compound; symmetry; case; lab value; method; remark; result
GaAuHf; F-43m; -; -; r²SCAN; doubtful; volumetric mass density 12.33 g/cm3
W2CoNi; I4/mmm; -; -; r²SCAN; doubtful; formation energy 0.11 eV per atom
HfSSe; -; freestanding sheet, bilayer, 180° twist, Se on top of Hf; -; rev-vdW-DF2; doubtful; VBM depth below vacuum 5.95 eV
ZnSe; -; -; shear modulus 29.1 GPa, Young's modulus 67 GPa (polycrystal, standard CVD), C11 81 GPa (cubic, 293 K), C12 50.6 GPa (zinc blende), C44 44 GPa (cubic, 293 K), Poisson's ratio 0.28 (zinc blende); r²SCAN; -; "modulus of rigidity (Hill average) 30.80 GPa; aggregate Young's modulus Y (VRH) 79.94 GPa; second-order elastic constant C11 91.27 GPa; second-order elastic constant C12 53.14 GPa; second-order elastic constant C44 42.48 GPa; Poisson's ratio from the Hill-averaged bulk and shear moduli 0.298"
NbS2H; R3m; -; -; HSE06+D3(BJ); -; volume per atom 14.0 Å3/atom
GaHg3Sr2Ba2; Pm; superlattice, 2/2 stacking; -; HSE06; -; calculated band gap 0.00 eV
RhIrV2; Cmmm; superlattice, 1/1 stacking; -; MS1; -; density of electronic states g(E) within roughly 0.4 eV on either side of the Fermi level 0.631 states/eV per atom
HgCdSSe; R3m; -; -; PBEsol+D3(BJ); -; calculated band gap 0.00 eV
SnMgSe2; P4/mmm; superlattice, 1/1 stacking; -; PBEsol; -; density of electronic states g(E) within roughly 0.4 eV on either side of the Fermi level 0.110 states/eV per atom
Ru2V3Nb3; C2/m; superlattice, 2/2 stacking; -; PET-OMAD-S (machine-learned potential); -; volume per atom 14.7 Å3/atom
Ag2Zn2FeHf; P-4m2; superlattice, 2/2 stacking; -; r²SCAN; -; K0 113 GPa
Ir4CoPtNi2; P-4m2; 1 + 1 superlattice; -; PBEsol; -; Debye temperature (elastic) 424.9 K
MoCrNbTaC2; P3m1; superlattice, 2/2 stacking; -; r²SCAN; -; "volumetric mass density 9.831 g/cm3; ⟨dNN⟩ 2.098 Å; lattice constant a 3.057 Å; unit-cell edge length c 18.61 Å; Mo–neighbour distance averaged over the 3 closest atoms 2.114 Å; Cr–neighbour distance averaged over the 3 closest atoms 2.010 Å"
InSe; Pnnm; -; InSe (phase not stated): electron mass 0.143 m_e; r²SCAN+D4; -; effective mass of electrons 0.22 m_0
ZnNi2Fe2Ta; Imm2; superlattice, 1/1 stacking; -; PBEsol; -; "density of electronic states g(E) within roughly 0.4 eV on either side of the Fermi level 1.022 states/eV per atom; spin polarization P close to the Fermi level -25.94 %; maximum local spin moment 1.423 Bohr magnetons; magnetocrystalline anisotropy energy (positive for an easy axis) 0.128 meV atom⁻¹; magnetocrystalline anisotropy energy per unit volume (positive values favor an easy axis) 1.706 MJ/m³; orbital moment m_orb of the most strongly magnetic element 0.055 Bohr magnetons"
orthorhombic RuB2; -; -; -; HSE06; doubtful: it includes the strain energy of another functional's geometry; formation energy -0.39 eV per atom